At the ωB97M-V/SMD//B3LYP-D4 level, the second intermediate in the aqueous cleavage of the Si-O bond of Si(OH)3-OSi(OH)3 (a cluster model of SiO2) by water (2 further explicit waters, in pure water, associative path; at this point: adduct) shows a Si-O Wiberg bond order (bond to the leaving group) of 0.53, an intrinsic atomic orbital charge on the central Si of 1.87 e and an intrinsic atomic orbital charge on the leaving O of -1.04 e. According to transition-state theory on ωB97M-V//r²SCAN+rVV10, bis(ethylcyclopentadienyl)ruthenium adsorbed on a full inhibitor layer of bis(dimethylamino)dimethylsilane (bound by SiMe2(NMe2)2 + H* → SiC4H12N* + C2H7N; 2.0 per nm²), less one molecule per cell, on β-Si3N4(0001) with 6.0 OH and 6.0 NH per nm² (1.50 nm² cell, gas at 10 Pa) (remark: not checked against measurements; the slab has a lower form; with estimated vibrations) has a log10 of the equilibrium fractional coverage by the intact molecule, ignoring reactions (250 °C) of -3.1.